Compound, System, Method, Remark, log10(rate on TaN(100) / rate on SiO2) at 150 °C, log10(rate on TaN(100) / rate on SiO2) at 250 °C, log10(rate on TaN(100) / rate on SiO2) at 350 °C
"bare cubic TaN(100), distorted versus amorphous SiO2 with 4.1 OH per nm²", "initial uptake of Hf(NO3)4 with no inhibitor, precursor partial pressure 10 Pa", transition-state theory on rev-vdW-DF2//r2SCAN+rVV10 (no better than guessing on published processes), "this method missed its lab check on sticking probabilities; first steps on ideal surfaces, not a film's selectivity; one patch of a glass that a learned potential made; the slab has a lower form; this approach missed its lab check on selectivity; uptake on TaN(100) may be too high", 4.7, 5.0, 5.2